* Ba3Mg2Au4Ga2 (P-3m1): r2SCAN meta-GGA nearest neighbours (Au–Ga) 2.65 Å, nearest neighbours (Mg–Au) 2.70 Å, nearest neighbours (Ba–Au) 3.39 Å, nearest neighbours (Ba–Ga) 3.52 Å
* La11Cu4Si6 (C2/m): r2SCAN meta-GGA magnetisation 0.011 T, spin polarisation at Fermi level 18 %